Q: What does r²SCAN+rVV10 give for Mg2CdSb2 (P42/nmc, #137)?
A: The mass density is 4.58 g/cc, the E_compound − E_competing phases is 6 meV atom⁻¹ and the E_coh per atom is 2.45 eV/atom.